DFT results

compound & space group & method & result \\
\hline
lithium calcium lanthanum sulfide LiCaLaS$_3$ & No. 62 & r2SCAN & mean Bader charge (Li) 0.86 e; mean Bader charge (Ca) 1.56 e; mean Bader charge (La) 1.91 e; mean Bader charge (S) -1.44 e \\
barium indium selenide Ba$_3$In$_2$Se$_6$ & No. 15 & r2SCAN+rVV10 & mean Bader charge (Ba) 1.49 e; mean Bader charge (In) 1.09 e; mean Bader charge (Se) -1.11 e \\
Mg2Ir3PtGe4 & P-4m2 & r2SCAN & mean Bader charge (Mg) 1.64 e; mean Bader charge (Ir) -1.33 e; mean Bader charge (Pt) -0.83 e; mean Bader charge (Ge) 0.39 e \\
V5Ga2Ge & I4/mcm & r2SCAN & mean Bader charge (V) 0.67 e; mean Bader charge (Ga) -0.96 e; mean Bader charge (Ge) -1.41 e \\
mercury nickel plutonium oxide HgNiPuO$_6$ & No. 15 & r2SCAN+U & mean Bader charge (Hg) 1.18 e; mean Bader charge (Ni) 1.48 e; mean Bader charge (Pu) 2.76 e; mean Bader charge (O) -0.90 e \\
Pa2O2Cl5 & Cmmm & r2SCAN+rVV10 & mean Bader charge (Pa) 2.76 e; mean Bader charge (O) -1.16 e; mean Bader charge (Cl) -0.64 e \\
calcium gold silicide CaAuSi & No. 194 & r2SCAN & mean Bader charge (Ca) 1.46 e; mean Bader charge (Au) -1.46 e; mean Bader charge (Si) 0.00 e \\
TlPaOBr$_4$ & No. 12 & r2SCAN+rVV10 & mean Bader charge (Tl) 0.71 e; mean Bader charge (Pa) 2.70 e; mean Bader charge (O) -1.14 e; mean Bader charge (Br) -0.57 e \\
La3Fe2Ga3 & C2/m & r2SCAN & mean Bader charge (La) 1.23 e; mean Bader charge (Fe) -0.50 e; mean Bader charge (Ga) -0.90 e \\
lanthanum platinum germanide LaPtGe & No. 187 & r2SCAN & mean Bader charge (La) 1.66 e; mean Bader charge (Pt) -1.31 e; mean Bader charge (Ge) -0.35 e \\
Cs2RbBi2 & C2/c & r2SCAN+rVV10 & mean Bader charge (Cs) 0.65 e; mean Bader charge (Rb) 0.73 e; mean Bader charge (Bi) -1.02 e \\
PBr$_3$ (phosphorus(III) bromide) & No. 62 & r2SCAN+rVV10 & mean Bader charge (P) 0.93 e; mean Bader charge (Br) -0.31 e \\
intermetallic La$_5$Co$_2$Cu$_5$ & No. 12 & r2SCAN & mean Bader charge (La) 1.22 e; mean Bader charge (Co) -0.79 e; mean Bader charge (Cu) -0.91 e \\
Tl2Te3O7 & P-1 & r2SCAN & mean Bader charge (Tl) 0.76 e; mean Bader charge (Te) 2.34 e; mean Bader charge (O) -1.22 e \\
CsRbGeTe$_3$ & No. 12 & r2SCAN+rVV10 & mean Bader charge (Cs) 0.78 e; mean Bader charge (Rb) 0.80 e; mean Bader charge (Ge) 0.48 e; mean Bader charge (Te) -0.69 e \\
calcium lanthanum copper oxide CaLa$_2$Cu$_2$O$_7$ & No. 139 & r2SCAN & mean Bader charge (Ca) 1.65 e; mean Bader charge (La) 2.11 e; mean Bader charge (Cu) 1.40 e; mean Bader charge (O) -1.24 e \\
ZrMn2CP & Cmcm & r2SCAN & mean Bader charge (Zr) 1.90 e; mean Bader charge (Mn) 0.58 e; mean Bader charge (C) -1.76 e; mean Bader charge (P) -1.32 e \\
Y$_3$SbSe$_2$ & No. 164 & r2SCAN+rVV10 & mean Bader charge (Y) 1.70 e; mean Bader charge (Sb) -1.80 e; mean Bader charge (Se) -1.65 e \\
CrF$_5$ (chromium(V) fluoride) & No. 4 & r2SCAN+U+rVV10 & mean Bader charge (Cr) 2.47 e; mean Bader charge (F) -0.49 e \\
Ba$_6$SnTe$_3$I$_2$ & No. 12 & r2SCAN+rVV10 & mean Bader charge (Ba) 1.35 e; mean Bader charge (Sn) -2.11 e; mean Bader charge (Te) -1.43 e; mean Bader charge (I) -0.85 e \\
TlICl$_5$ & No. 15 & r2SCAN+rVV10 & mean Bader charge (Tl) 1.07 e; mean Bader charge (I) 1.19 e; mean Bader charge (Cl) -0.45 e \\
La5Ag2Si2 & Cmce & r2SCAN & mean Bader charge (La) 1.22 e; mean Bader charge (Ag) -1.43 e; mean Bader charge (Si) -1.63 e \\
YPtAsO & P4/nmm & r2SCAN & mean Bader charge (Y) 2.14 e; mean Bader charge (Pt) -0.55 e; mean Bader charge (As) -0.15 e; mean Bader charge (O) -1.44 e \\
intermetallic FeCo$_5$ & No. 12 & r2SCAN & mean Bader charge (Fe) 0.26 e; mean Bader charge (Co) -0.05 e \\